{"formula": "BH₂N(CH₃)₂(ads) → N(CH₃)₂(ads) + BH₂(ads) on Mo(110)", "xc": "harmonic transition-state theory on rev-vdW-DF2", "remark": "this method missed its lab check on barriers", "log10 of the forward rate constant in s⁻¹ (200 °C)": 1.8, "log10 of the forward rate constant in s⁻¹ (300 °C)": 4.0, "log10 of the forward rate constant in s⁻¹ (400 °C)": 5.5, "log10 of the backward rate constant in s⁻¹ (300 °C, per site at unit coverages)": 5.1, "log10 of the reaction probability per collision from the gas (300 °C)": 0.0}
{"formula": "reaction Ru(EtCp)(dmpd)* + O* → Ru(dmpd)* + cyclo[C(CH2CH3)(O)CHCHCHCH]* on Ru(0001) precovered with 7.5 O per nm²", "case": "1.59 nm² cell, dmpd: 2,4-dimethylpentadienyl", "xc": "harmonic transition-state theory on rev-vdW-DF2", "remark": "this method missed its lab check on clean surfaces' barriers; the path may rise further; only an estimate, as no saddle converged; may be too fast, as any rise to the separated fragments isn't counted", "log10 of the forward rate constant in s⁻¹ (200 °C, per site at unit coverages)": -12.7, "log10 of the forward rate constant in s⁻¹ (300 °C, per site at unit coverages)": -8.0, "log10 of the forward rate constant in s⁻¹ (400 °C, per site at unit coverages)": -4.8}